Computed values

According to MACE-MPA-0 (machine-learned potential), SmScCo₄ (F4̄3m) has a compression modulus of 118 GPa.
At the MACE-MPA-0 (machine-learned potential) level, VNiSi (F4̄3m) shows a compression modulus of 168 GPa.